First-principles data

PBEsol run on Ir2 Ni1 Ru1 (P3m1, no. 156) finished: volume = 13 Å³/atom
LDA (VWN) run on 1T-tantalum disulfide finished: density of states within about 0.2 eV of the Fermi level = 0.472 states/eV per atom, mean Fermi velocity = 5.546 10⁵ m/s